Calculated properties

Formula, System, Theory, Remark, Reaction entropy at 298 K and 1 bar [J/(mol K)], Zero-point contribution to the reaction enthalpy [kJ/mol]
gas-phase reaction H2O + Si(OCH3)(OSiH3)3 → Si(OH)(OSiH3)3 + CH3OH, second reactant: a molecular model of a methoxy group; surface modeled: silica, ωB97X-D3(BJ), -, 16.0, 3.8
gas-phase reaction Al(CH3CH(CH3)O)(CH3)2 + Si(NH2)4 → Al(NHSi(NH2)3)(CH3)2 + CH3CH(CH3)OH, second reactant: a molecular model of an amino group; surface modeled: silicon nitride, ωB97X-D3(BJ), "the new group bends back onto the metal, which a surface may not allow", -8.3, 2.2
gas-phase abstraction Ni(EtCp)2 + H → Ni(cyclo[C(CH2CH2)CHCHCHCH])(EtCp) + H2, -, ωB97X-D3(BJ), -, -5.6, -5.6
the gas-phase oxidative addition Ru(C2H5)Cp(CO) + CH3CH2I → Ru(C2H5)2CpI(CO), -, ωB97X-D3(BJ), -, -197.6, 12.6
vapor-phase conversion of Ir(CH2CHCH2)(CO)3 into IrH(CH2CHCH2)Cl(CO)3 via HCl oxidative addition, -, ωB97X-D3(BJ), the path may end in a higher isomer of the product, -128.4, 8.9
the gas-phase insertion AlCl3 + SiCl2 → Al(SiCl3)Cl2, -, ωB97X-D3(BJ), -, -158.5, 5.5
gas-phase reaction HfCpCl3 + B(OH)(OSiH3)2 → Hf(OB(OSiH3)2)Cl3 + CpH, second reactant: a molecular model of boron's hydroxyl; surface modeled: silica, ωB97X-D3(BJ), -, 1.3, -5.9
homogeneous gas-phase protolytic reaction between WOCl4 and CH3OH producing WO(CH3O)Cl3 and HCl, -, ωB97X-D3(BJ), -, -11.3, -9.2
bimolecular gas-phase exchange InF3 + AlI3 → InF2I + AlFI2, -, ωB97X-D3(BJ), -, 18.3, 1.2
gas-phase reaction HfI4 + cyclo[NHSiH2NHSiH2] → Hf(cyclo[NSiH2NHSiH2])I3 + HI, second reactant: a molecular model of a silazane ring of two Si; surface modeled: silicon nitride, ωB97X-D3(BJ), a structure keeps a stray imaginary mode, 5.9, -12.1
formation of W(OH)Cl4I from WOCl4 and HI via gas-phase addition, -, ωB97X-D3(BJ), -, -134.9, 13.3
bimolecular gas-phase exchange MoO2F2 + SiH2Cl2 → MoH(O)2F + SiHCl2F, -, ωB97X-D3(BJ), -, 11.6, -1.5